{"formula": "tetragonal La₂CoZnBi", "sg": "P4/mmm", "case": "neutral H at an interstitial site, 30-atom cell, from the pure elements", "xc": "optPBE-vdW", "remark": "doubtful: it includes the strain energy of another functional's geometry", "defect formation enthalpy ΔHf [eV]": 0.3}
{"formula": "rhombohedral Cd₂Zn₅Te₇", "sg": "R3m", "case": "neutral Te monovacancy (site 4 of 7), 42-atom cell, from the pure elements", "xc": "HSE", "remark": "doubtful: it includes the strain energy of another functional's geometry", "defect formation enthalpy ΔHf [eV]": 2.5}